Q: What does hybrid DFT (HSE06) give for O vacancy with 2 added F atoms near the amorphous SiO2/amorphous InGaZnO4 interface (5.6 Å into the amorphous SiO2 from interface 1) (remark: one site in one model; not checked against measurements)?
A: The F binding energy, positive when bound, referenced to 2 separate F_i 3.8 Å into a-SiO2, EF at mid-gap of a-InGaZnO4 is 2.71 eV and the binding energy (positive if bound) relative to 2 separate atoms of interstitial F 3.8 Å into the amorphous SiO2, Fermi level at the CBM of amorphous InGaZnO4 is 2.58 eV.